ordered Cd<sub>0.4</sub>Zn<sub>0.6</sub>Se (Cm, No. 8) by DFT-HSE06 -> calculated largest E<sub>g</sub> near the Fermi energy 1.866 eV, calculated gap between the highest occupied and lowest unoccupied levels 1.866 eV
AuGa (P63/mmc), (11-20) surface, 3.8 Å film by DFT-r2SCAN -> E<sub>surf</sub> 0.84 J m⁻²